At the r2SCAN on HSE06 geometries level, manganese at the gallium position neighboring beryllium in an interstitial position (Mn(Ga)–Beᵢ) in wurtzite GaN in #186 (+2 charge state, spin-2, near-Cs symmetry) shows a spin population summed over all Be atoms of 0.01 electrons, a spin population summed over all Ga atoms of 0.11 electrons, a spin population summed over all Mn atoms of 3.78 electrons and a spin population summed over all N atoms of 0.10 electrons.